Computed values

CsMgBr₃ (P6₃/mmc), (10-10)-oriented surface, 19.6-Å-thick slab; HSE06; mean distance to the nearest neighbour 2.892 Å; distance between the film's outermost nuclei 17.63 Å; shortest distance between two atoms 2.643 Å